First-principles data

DFT (r2SCAN) run on chalcopyrite ZnSnAs2 (#122), point defect Ni(Sn), 1 out of 8 finished: unit-cell parameter a = 5.842 Å, unit cell dimension c = 11.50 Å, average of the 4 shortest interatomic distances from the doping site = 2.306 Å, relative change in volume per atom = -3.030 %
DFT (PBEsol) run on SnGe2SSe2 (P3m1) (remark: doubtful: it relaxed to a cell whose proportions differ from the given one's by over 8%) finished: ΔEf = -0.3 eV per atom
DFT (r2SCAN) run on ThNp3O4Se4 (#107) (remark: doubtful) finished: electronic density of states near the Fermi level (within about 0.4 eV) = 0.640 states/eV per atom, spin polarization near EF = 94.79 %
DD-r2SCANH run on K2HSBr (#11), point defect Ba(K) (7-fold site), 1 out of 12 finished: calculated largest energy gap near the Fermi level = 4.880 eV, total spin magnetic moment of the cell = 1 μ_B, maximum local spin moment = 0.093 μ_B
N12 run on Co2Ni8Zn (#12) (remark: doubtful: it includes the strain energy of another functional's geometry) finished: ΔEf = -0.1 eV per atom
HSE12s run on Sr2Ag2In (C2/c) finished: electronic density of states near the Fermi level (within about 0.2 eV) = 0.547 states/eV per atom
DFT (r2SCAN) run on Au15AgIn4 (#123), point defect V(In)⁰ (site 2 of 2), 40-atom supercell finished: electronic density of states near the Fermi level (within about 0.4 eV) = 0.319 states/eV per atom
DFT (r2SCAN) run on CdPbO3(0001) surface (#148), 10.0 Å thick film finished: specific surface energy = 0.7 J m⁻²
HSE06+D3(BJ) run on Re2S3Te (P-1), I substituting for S (site 2 of 3), 1 in 18 (remark: doubtful) finished: calculated largest energy gap near the Fermi level = 0.795 eV
DFT (r2SCAN) run on Sc5BiTe4(010) surface (#71), 8.8 Å thick film finished: average nearest-neighbor distance ⟨dNN⟩ = 2.856 Å, slab thickness between the outermost nuclei = 6.407 Å, minimum distance between any two atoms = 2.726 Å
SCAN+rVV10 run on V6RhGa (#200), point defect v(Rh)⁰, 32-atom supercell, referenced to the pure elements (remark: doubtful: it includes the strain energy of another functional's geometry) finished: formation energy E_f = 5.2 eV
DFT (r2SCAN) run on Cr2SbTe6 (#162) (remark: not the ground state) finished: B0 = 34 GPa
r2SCAN+rVV10 run on TiCoAl (#107), point defect V(Al)⁰, 27-atom supercell finished: electronic density of states near the Fermi level (within about 0.4 eV) = 0.873 states/eV per atom
r2SCAN+D3(BJ)-ATM run on SrRh2Zn(10-10) surface (#166), 7.6 Å thick film finished: specific surface energy = 1.6 J m⁻²
MACE-MPA-0 (machine-learned potential) run on PtFeO2(11-20) surface (#166), 5.6 Å thick film finished: specific surface energy = 0.9 J m⁻²
PET-OMAD-S (machine-learned potential) run on Sc2Rh4ZnGa (P4/mmm), neutral Ga vacancy, 32-atom cell, from the pure elements finished: formation energy E_f = 3.8 eV